Crystal, Symmetry, Case, Functional, Calculated bandgap [eV]
MoZn, P21/m, -, HSE06, 0.00
hexagonal Zr2N2Te, #194, 15 GPa, r2SCAN-L, 0.00
Ga2Se2S, Cm, -, r2SCAN, 1.12
cubic Laves phase Ni2Y, -, -, HSEsol, 0.00